tetragonal Y8Sn5Bi (I-4), neutral H interstitial (H_i), 28 atoms per supercell, pure elements as reference | GGA-PBEsol | formation enthalpy: -0.42 eV
tetragonal BaLa2PdO5 (P4/mbm), In at the Pd position (InPd), substituted fraction x = 1/4 | r²SCAN | energy of substitution: 0.89 eV